First-principles data

La₇Bi₂SbN₂ (I4/mmm), neutral V_La (site 3 of 3), simulation box of 24 atoms
functional: hybrid DFT (HSE06)
DOS near E_F (about ±0.4 eV): 0.571 states/eV per atom

AgFeO₂ (silver ferrite), (001) film, around 10 Å in thickness, indices relative to the ordered structure's axes, outermost Ag exchanged for Na
functional: optPBE-vdW
work function φ: 3.43 eV